- ordered SnS$_{0.5}$Se$_{0.5}$ in Amm2, in the unit cell of Pb$_2$SSe: rVV10 average nearest-neighbor distance 2.684 Å, average nearest-neighbor distance at the 5-coordinate Sn site 3.003 Å
- Br$_6$GaSb, atomically thin sheet, in-plane strain: +6%, biaxial: DFT (PBE) average nearest-neighbor distance 2.648 Å, separation of the outermost nuclei along the surface normal 3.001 Å, min. Br–1NN distance 2.613 Å, maximum distance from Br to its first-shell neighbors 2.896 Å
- silver diphosphide (AgP$_2$) in P2$_1$/c, +2% biaxial strain in (001), no Poisson relaxation: DFT (PBEsol) average nearest-neighbor distance 2.302 Å, min. Ag–1NN distance 2.482 Å, maximum distance from Ag to its first-shell neighbors 2.805 Å
- ordered GaP$_{0.4}$As$_{0.6}$ in Imm2, +2% [010] uniaxial strain, lateral dimensions fixed: DFT (PBEsol) average nearest-neighbor distance 2.401 Å, min. Ga–1NN distance 2.380 Å, maximum distance from Ga to its first-shell neighbors 2.476 Å
- ordered Hf$_{0.75}$Ti$_{0.25}$SeTe, atomically thin sheet, in the unit cell of Hf$_3$ZrSe$_4$Te$_4$: DFT (PBE) average nearest-neighbor distance 2.711 Å, separation of the outermost nuclei along the surface normal 3.351 Å, average nearest-neighbor distance at the 6-coordinate Ti site 2.722 Å
- Mo2SSeTe2 in Cm, +4.5% shear strain between [100] and [010]: rVV10 average nearest-neighbor distance 2.567 Å, min. Te–1NN distance 2.733 Å, maximum distance from Te to its first-shell neighbors 2.773 Å
- cobalt monotelluride (CoTe) in P6$_3$/mmc, in the unit cell of CrTe: r2SCAN meta-GGA average nearest-neighbor distance 2.877 Å, average nearest-neighbor distance at the 8-coordinate Co site 2.962 Å
- CaMoS2Cl in I-4m2, +3% uniaxial strain along [100], other dimensions held: DFT-LDA average nearest-neighbor distance 2.453 Å, min. S–1NN distance 2.267 Å, maximum distance from S to its first-shell neighbors 2.280 Å
- delafossite CuO$_2$Rh in R$\bar{3}$m, +3.6% biaxial strain in (0001), no Poisson relaxation: DFT (PBE) average nearest-neighbor distance 1.936 Å, min. O–1NN distance 1.879 Å, maximum distance from O to its first-shell neighbors 2.109 Å
- Ti2Ag in I4/mmm, on the lattice of Zr2Ag: DFT (PBEsol) average nearest-neighbor distance 2.968 Å, average nearest-neighbor distance at the 12-coordinate Ti site 3.066 Å
- La2PbTiO6 in R-3, +3.6% biaxial strain in the (0001) plane, other dimensions held: DFT (PBE) average nearest-neighbor distance 2.174 Å, min. Pb–1NN distance 2.637 Å, maximum distance from Pb to its first-shell neighbors 2.637 Å
- Co$_2$Mn$_3$Pt$_5$ in P2/m, sheared by +2.25% between the [001] and [010] axes: DFT (PBE) average nearest-neighbor distance 2.657 Å, min. Pt–1NN distance 2.653 Å, maximum distance from Pt to its first-shell neighbors 2.905 Å
- ordered Zr$_{0.5}$Ti$_{0.5}$Nb$_2$N$_3$ in C2, +1.6% biaxial strain in (001), no Poisson relaxation: r2SCAN meta-GGA average nearest-neighbor distance 2.179 Å, min. Nb–1NN distance 2.152 Å, maximum distance from Nb to its first-shell neighbors 2.338 Å
- CaHfNbO$_6$Rb in F$\bar{4}$3m, in the unit cell of KCaHfNbO$_6$: DFT (PBEsol) average nearest-neighbor distance 2.158 Å, average nearest-neighbor distance at the 12-coordinate Rb site 2.850 Å
- ordered MoS$_{1.5}$Se$_{0.5}$, atomically thin sheet, in-plane strain: -1.2%, biaxial: r2SCAN meta-GGA average nearest-neighbor distance 2.416 Å, separation of the outermost nuclei along the surface normal 3.285 Å, min. Se–1NN distance 2.520 Å, maximum distance from Se to its first-shell neighbors 2.524 Å
- ordered Hf$_{0.75}$Ti$_{0.25}$C in Pmmm, +2% biaxial strain in (001), no Poisson relaxation: DFT (PBEsol) average nearest-neighbor distance 2.277 Å, min. C–1NN distance 2.255 Å, maximum distance from C to its first-shell neighbors 2.328 Å
- CsCl in Pm-3m, on the lattice of CsBr: r2SCAN meta-GGA average nearest-neighbor distance 3.746 Å, average nearest-neighbor distance at the 8-coordinate Cl site 3.746 Å
- KSbO3 in Pnma, +2.4% biaxial strain in the (100) plane, other dimensions held: DFT (PBEsol) average nearest-neighbor distance 2.166 Å, min. Sb–1NN distance 2.018 Å, maximum distance from Sb to its first-shell neighbors 2.043 Å
- thallium monoiodide (TlI), atomically thin sheet, in-plane strain: +0.5%, biaxial: DFT (PBE) average nearest-neighbor distance 3.332 Å, separation of the outermost nuclei along the surface normal 3.334 Å, min. Tl–1NN distance 3.332 Å, maximum distance from Tl to its first-shell neighbors 3.559 Å
- GeHfN$_8$Si$_2$Sn$_2$ in Cm, +1.6% [001] uniaxial strain, lateral dimensions fixed: DFT (PBEsol) average nearest-neighbor distance 1.910 Å, min. Hf–1NN distance 2.090 Å, maximum distance from Hf to its first-shell neighbors 2.255 Å
- ordered Hf$_{1.5}$Zr$_{1.5}$AlN in Amm2, +3.6% biaxial strain in (100), no Poisson relaxation: DFT (PBEsol) average nearest-neighbor distance 2.404 Å, min. N–1NN distance 2.252 Å, maximum distance from N to its first-shell neighbors 2.312 Å
- BiBr$_9$Cs$_3$Sb in P3m1, sheared by +3.38% between the [11$\bar{2}$0] and [1$\bar{1}$00] axes: DFT (PBEsol) average nearest-neighbor distance 2.997 Å, min. Sb–1NN distance 2.652 Å, maximum distance from Sb to its first-shell neighbors 2.930 Å
- Fe2SbPSe6, sheet, on the lattice of Mn2SbPSe6: DFT (PBEsol) average nearest-neighbor distance 2.346 Å, separation of the outermost nuclei along the surface normal 3.237 Å, average nearest-neighbor distance at the 6-coordinate Fe site 2.416 Å
- hexagonal close-packed thulium, +3% biaxial strain in (0001), no Poisson relaxation: DFT-LDA average nearest-neighbor distance 3.457 Å, min. Tm–1NN distance 3.457 Å, maximum distance from Tm to its first-shell neighbors 3.511 Å